PBE0-D3(BJ) predicts that the gas-phase reaction Y(hfac)3 + H2O → Y(OH)(hfac)2 + Hhfac (hfac: hexafluoroacetylacetonato) (remark: not checked against measurements) has a reaction enthalpy at 298 K of 101.2 kJ/mol and a reaction entropy at 298 K and 1 bar of 55 J/(mol K).
HSE06 predicts that hydrogen-occupied oxygen vacancy (one H) in a-In-Ga-Zn-O, metal atomic ratio In:Ga:Zn = 5:1:6 (mean over 3 sites with 1 In + 1 Ga + 1 Zn around the site) (remark: a learned potential made the glass; not checked against measurements; the RPA puts such levels lower in energy; leaves out sites that trap nothing; some of its traps are shallow in r2SCAN, and may ionise in a larger cell) has a transition level below conduction band (+1/-1) of -0.99 eV and a transition level below conduction band (+1/-1, after any downhill hop at each charge) of -1.24 eV.
a collision-limit estimate on CCSD(T)//PBE0-D3(BJ) predicts that the gas-phase reaction [AlCl2Br]2 → 2 AlCl2Br (remark: not checked against measurements) has a log10 of an upper bound on the high-pressure rate constant in s⁻¹ (200 °C) of 5.5, a log10 of an upper bound on the high-pressure rate constant in s⁻¹ (300 °C) of 7.9 and a log10 of an upper bound on the high-pressure rate constant in s⁻¹ (400 °C) of 9.6.
transition-state theory on HSE06-D3(BJ)//r2SCAN+rVV10 with a ωB97M-V cluster correction gives the etch step (*Si)(*SiH)2SiH + CF2(g) → (*SiH)2SiH-CF2-*Si (CF2 inserting into the Si-Si back bond) on Si(110):H (1 H per top Si) (simulation cell of 1.25 nm²) (remark: r2SCAN+rVV10 missed its lab check on barriers) a log10 of the rate of crossing the barrier in s⁻¹ (from the gas at 1 Torr, per free site, 25 °C) of -27.9, a log10 of the rate of crossing the barrier in s⁻¹ (from the gas at 1 Torr, per free site, 250 °C) of -15.4, a log10 of the rate of crossing the barrier in s⁻¹ (from the gas at 1 Torr, per free site, 600 °C) of -8.6 and a log10 of the rate constant of crossing the barrier in s⁻¹ (from the adsorbed state, 25 °C) of -19.8.
r²SCAN gives a free-standing 1.16 nm thick (100) film of Nb (Im-3m) (7 atomic layers, 300 K, current along [001]) (remark: not checked against measurements) a ballistic conductance per width of 17.3 G₀/nm, a ballistic conductance per cross-sectional area of 1.16 ×10¹⁵ S/m², a ratio to the bulk's ballistic conductance per area of 0.606 and a ratio to the bulk's conductivity (at the same constant relaxation time) of 0.480.
r2SCAN + Boltzmann transport with a constant mean free path predicts that Ga5Ni (#140) (r2SCAN-optimized geometry) (remark: not checked against measurements) has a transverse orbital magnetoresistance Δρ/ρ (averaged over three axes, with field times mean free path at 100 T nm) of 4.1 %, a transverse orbital magnetoresistance Δρ/ρ (averaged over three axes, with field times mean free path at 1000 T nm) of 110 %, a longitudinal orbital magnetoresistance Δρ/ρ (averaged over three axes, with field times mean free path at 100 T nm) of 2.2 % and a longitudinal orbital magnetoresistance Δρ/ρ (averaged over three axes, with field times mean free path at 1000 T nm) of 30 %.
HSE06 predicts that polar orthorhombic (space group No. 29) Hf0.5Zr0.5O2 co-substituted with La (12.5% of cation sites) and Ge (6.25% of cation sites) plus compensating O-site vacancies (3.12% of O sites) (fully relaxed, one Hf13Zr13La4Ge2O62 special quasirandom structure (SQS), single-domain, x_1 along the long axis and x_3 along P, with P referenced to fluorite) (remark: not checked against measurements; the polar phase is strongly distorted) has an elastic constant C11 of 277 GPa, an elastic constant C22 of 342 GPa, an elastic constant C33 of 332 GPa, an elastic constant C23 of 120 GPa, an elastic constant C13 of 86 GPa and an elastic constant C12 of 118 GPa.
harmonic transition-state theory on rev-vdW-DF2 gives the reaction SiIOCH(CH3)2* → CH3CH(CH3)O* + SiI* on Si-terminated C54-TiSi2(111) (remark: this method missed its lab check on barriers) a log10 of the forward rate constant in s⁻¹ (200 °C) of 5.3, a log10 of the forward rate constant in s⁻¹ (300 °C) of 6.4, a log10 of the forward rate constant in s⁻¹ (400 °C) of 7.2 and a log10 of the backward rate constant in s⁻¹ (300 °C, per site at unit coverages) of 8.0.
r²SCAN predicts that an O atom (bonded to 4 In; 2.46 Å from the defect) at interstitial H (charge -1; as H on metal; nearest metals In at 1.9 Å, In at 1.9 Å, In at 3.0 Å, In at 3.1 Å and In at 3.4 Å) in In-Zn-O in the amorphous phase (In:Zn at. ratio 2:1) (remark: such values missed their lab check; a learned potential made the glass; the structure isn't a minimum in HSE06; usually not the lowest form at this charge) has a quadrupole coupling C_Q of ¹⁷O of -2.08 MHz and a field-gradient asymmetry η of 0.63.
rev-vdW-DF2 predicts that the band of the O-H stretch of weakly hydrogen-bonded OH bonded to Hf and Si (one mode per cell) at the reacting site after the step O-HfCl3* + H2S → O-HfCl2(SH)* + HCl (earlier: HfCl4 binds at O-H and loses Cl as HCl) on α-cristobalite SiO2(101) with a single-silanol density of 4.9 nm⁻² (in-plane cell area of 1.6 nm²) (remark: not checked against measurements; the product may have lower forms) has an infrared intensity (per cell, field normal to the surface) of 0.0 km/mol.
HSE06 predicts that a Ga atom (bonded to 3 O at 1.78 to 1.92 Å and 1 N at 1.97 Å; 2.5 Å from the defect's centre; 1.2 Å into the amorphous SiO2 from the interface at the N face (000-1) of GaN) at interstitial H (charge +1; 3.6 Å into the amorphous SiO2 from the interface at the N face (000-1) of GaN) in a stack of SiO2 on the polar faces of GaN (remark: one small model of the interface) has an intrinsic-atomic-orbital (IAO) charge of Ga (ground state) of 1.11 e.
LC-ωPBE-D3(BJ)/SMD//B3LYP-D4 predicts that the reaction of the SiO2 model cluster Si(OH)2F-OSiH3 with HF2⁻ and NH4⁺ in water that breaks the Si–O bond (associative reaction path, 1 M etchant as a preformed complex, 3 added explicit waters) (remark: this method missed its lab check) has a Gibbs energy of the reactant complex relative to the separated reactants (25 °C) of 8.3 kJ/mol, a Gibbs energy of the first transition state relative to the separated reactants (Si-F forms and H transfer, 25 °C) of 35.4 kJ/mol, a Gibbs energy of the intermediate relative to the separated reactants (adduct, 25 °C) of 17.3 kJ/mol, a Gibbs energy of the second transition state relative to the separated reactants (Si-O breaks and H transfer, 25 °C) of 47.4 kJ/mol and a Gibbs energy of the product complex relative to the separated reactants (25 °C) of 4.6 kJ/mol.
HSE06 ΔSCF on r2SCAN geometries predicts that interstitial N in monoclinic HfO2 (P21/c) (charge -1, on the O site with 3 Hf at 2.04 to 2.14 Å, atom: N with 1 O at 1.51 Å and 3 Hf at 2.09 to 2.15 Å, part of the defect) (remark: such values missed their lab check) has a core-level N 1s binding-energy shift (relative to N on O's site at charge -1) of 2.06 eV.
DLPNO-CCSD(T)/CBS//B3LYP-D4 plus ωB97M-V/SMD solvation predicts that Si-Si bond cleavage in SiHF2-SiH3 (a cluster model of silicon) by OH⁻ in aqueous solution (3 additional explicit waters, etchant concentration 1 mol/L, associative mechanism, alternative to the lowest-energy path located) (remark: this method missed its lab check; rough, as a constrained structure stands in for a saddle) has a Gibbs energy barrier at 25 °C (largest rise from the reactants or any minimum reached first) of 47.9 kJ/mol.
r²SCAN gives an O atom (bonded to 2 In, 1 Ga and 1 Zn; to 1 In, 1 Ga and 1 Zn without the defect; 2.44 Å from the defect) at interstitial H (charge -1; as H on metal; nearest metals In at 1.9 Å, Ga at 2.0 Å, Ga at 2.1 Å, Ga at 2.8 Å and Zn at 3.4 Å) in amorphous In-Ga-Zn oxide (In:Ga:Zn = 4:2:3) (remark: such values missed their lab check; a learned potential made the glass; usually not the lowest form at this charge) a quadrupole coupling C_Q of ¹⁷O of 2.33 MHz and a field-gradient asymmetry η of 0.66.
r2SCAN+rVV10 predicts that the reaction N-H* + HfCp2Cl2 → N-Hf(C5H5)2Cl* + HCl (HfCp2Cl2 = dichlorobis(cyclopentadienyl)hafnium) at a full inhibitor layer of acetylacetone (enol) (bound by Hacac + NH2* → C5H7O2* + NH3; 3.4 per nm²), less one molecule per cell, on amorphous Si3N4 with 4.3 NH2 and 4.3 NH per nm² (1.16 nm² cell) (remark: not checked against measurements; its edge-sharing tetrahedra may be unusually reactive; one patch of a glass that a learned potential made; the slab has a lower form) has a reaction energy (from the separated reactants to the separated products) of 2.21 eV.